Q: What does r2SCAN + transition-state theory give for H_i in a-InGaZnO4 (168-atom sample no. 5) (remark: a learned potential made the glass; the activation energy is too high, to judge by measurements)?
A: The log10 of the defect diffusion coefficient in cm²/s for charge state +1 at 100 °C is -17.4, the log10 of the defect diffusion coefficient in cm²/s for charge state +1 at 200 °C is -14.1, the log10 of the defect diffusion coefficient in cm²/s for charge state +1 at 300 °C is -12.0 and the log10 of the defect diffusion coefficient in cm²/s for charge state +1 at 400 °C is -10.5.